Simulation summary

BaSr3O4 (Cmmm) / DFT-r2SCAN / highest polar longitudinal frequency 456 cm-1
ZnHf(SO4)3 (R3c) / DFT-HSE06 / electronic permittivity 2.48 / refractive index 1.58 / birefringence 0.014 / reflectance below the gap 0.050 / electronic polarisability 19.6 Å³ per formula unit
Bi4GeS7 (P-3m1) / r²SCAN+rVV10 (remark: has imaginary modes) / most imaginary phonon frequency -83 cm-1 / highest phonon frequency 274 cm-1
ThCr2Si2-type As2BaRu2 / DFT-r2SCAN / plasma energy (a) 3.3 eV / plasma energy (c) 2.3 eV